[DFT (r2SCAN)] LiZn2FeS4 (Pmc2_1, no. 26): enthalpy of formation = -0.90 eV atom⁻¹
[r2SCAN+rVV10] AuSbF2 (C2, no. 5): enthalpy of formation = -1.64 eV atom⁻¹
[DFT (r2SCAN)] Hf2GaN (P6_3/mmc, no. 194): enthalpy of formation = -1.22 eV atom⁻¹
[DFT (r2SCAN)] TcAg2Zn (P-3m1, no. 164): enthalpy of formation = -0.01 eV atom⁻¹